Calculated properties

## Sr5Ga2Bi (space group I4/mcm), Sn substituting for Ga (site 2 of 2), 12.5% Sn
r2SCAN meta-GGA results
cell parameter a: 8.584 angstrom
lattice parameter c: 15.73 angstrom
average distance from the dopant site to its nearest neighbor: 2.905 angstrom
ΔV$_{atom}$/V$_{atom}$: 0.730 %

## tetragonal Pt$_8$Ga intermetallic (space group I4/mmm), iridium-on-platinum substitution (next to 2 Ga and 10 Pt), 1/24 substitution
r2SCAN meta-GGA results
cell parameter a: 8.302 angstrom
lattice parameter c: 3.940 angstrom
average bond length at the dopant site (12 nearest neighbors): 2.753 angstrom
ΔV$_{atom}$/V$_{atom}$: -0.245 %

## trigonal AgCuAl$_3$ intermetallic (space group P$\bar{3}$m1)
r2SCAN meta-GGA results
cell parameter a: 4.225 angstrom
lattice parameter c: 10.42 angstrom

## B-type Sc$_2$O$_3$ (space group C2/m)
r2SCAN meta-GGA results
cell parameter a: 13.24 angstrom
unit-cell edge length b: 3.192 angstrom
lattice parameter c: 7.995 angstrom

## orthorhombic Zr$_3$Ni intermetallic (space group Cmcm)
r2SCAN meta-GGA results
cell parameter a: 3.237 angstrom
unit-cell edge length b: 10.72 angstrom
lattice parameter c: 9.178 angstrom
D$_{calc}$: 6.929 g/cm³
mean distance to the closest neighbouring atom: 2.624 angstrom
closest atom–atom distance: 2.618 angstrom

## Zr3O (space group R-3c), Sn substituting for Zr, 1 in 24
r2SCAN meta-GGA results
cell parameter a: 5.652 angstrom
lattice parameter c: 15.57 angstrom
average bond length at the dopant site (2 nearest neighbors): 2.698 angstrom
ΔV$_{atom}$/V$_{atom}$: 0.221 %

## cubic TiNiCuZn intermetallic (space group F$\bar{4}$3m), zirconium-on-titanium substitution, 1/8 substitution
GGA-PBEsol results
cell parameter a: 5.880 angstrom
average bond length at the dopant site (8 nearest neighbors): 2.623 angstrom
ΔV$_{atom}$/V$_{atom}$: 1.577 %

## wolframite-type NiMoO$_4$, tantalum-on-molybdenum substitution, 1/4 substitution
r2SCAN meta-GGA results
cell parameter a: 4.552 angstrom
unit-cell edge length b: 5.626 angstrom
lattice parameter c: 4.900 angstrom
average bond length at the dopant site (6 nearest neighbors): 2.002 angstrom
ΔV$_{atom}$/V$_{atom}$: -0.445 %

## trigonal ScGa$_5$N$_6$ (scandium gallium nitride) (space group P3m1)
HSE06 hybrid DFT results
cell parameter a: 3.231 angstrom
lattice parameter c: 15.75 angstrom

## orthorhombic La$_2$RhPt$_3$Si$_4$ (lanthanum rhodium platinum silicide) (space group C222), calcium-on-lanthanum substitution, 1/6 substitution
GGA-PBEsol results
cell parameter a: 5.899 angstrom
unit-cell edge length b: 5.968 angstrom
lattice parameter c: 9.959 angstrom
average bond length at the dopant site (16 nearest neighbors): 3.221 angstrom
ΔV$_{atom}$/V$_{atom}$: -0.685 %

## monoclinic Au$_6$AgIn$_2$Sb (gold silver indium antimonide) (space group Cm)
r2SCAN meta-GGA results
cell parameter a: 13.82 angstrom
unit-cell edge length b: 4.689 angstrom
lattice parameter c: 7.807 angstrom

## tetragonal TiRhAl$_5$ intermetallic (space group P4/mmm), cobalt-on-rhodium substitution, 1/4 substitution
r2SCAN meta-GGA results
cell parameter a: 4.099 angstrom
lattice parameter c: 6.563 angstrom
average bond length at the dopant site (8 nearest neighbors): 2.411 angstrom
ΔV$_{atom}$/V$_{atom}$: -1.371 %

## tetragonal Ti$_4$MoCo$_3$ intermetallic (space group P4/mmm), hafnium-on-titanium substitution (next to 4 Co, 4 Mo and 6 Ti), 1/16 substitution
r2SCAN meta-GGA results
cell parameter a: 3.046 angstrom
lattice parameter c: 11.86 angstrom
average bond length at the dopant site (14 nearest neighbors): 2.857 angstrom
ΔV$_{atom}$/V$_{atom}$: 1.175 %

## CoPtSe$_4$ (cobalt platinum selenide), 2D sheet
r2SCAN meta-GGA results
cell parameter a: 3.507 angstrom
unit-cell edge length b: 6.110 angstrom
geometric thickness (center to center of the outermost atoms): 2.744 angstrom

## monoclinic Li$_2$CoGeS$_4$ (space group Pc), aluminum-on-cobalt substitution, 1/4 substitution
r2SCAN meta-GGA results
cell parameter a: 6.199 angstrom
unit-cell edge length b: 6.510 angstrom
lattice parameter c: 9.996 angstrom
average bond length at the dopant site (4 nearest neighbors): 2.269 angstrom
ΔV$_{atom}$/V$_{atom}$: 0.057 %

## tetragonal Y$_2$FeCo$_3$Si$_4$ (yttrium iron cobalt silicide) (space group P$\bar{4}$m2)
r2SCAN meta-GGA results
cell parameter a: 3.881 angstrom
lattice parameter c: 9.631 angstrom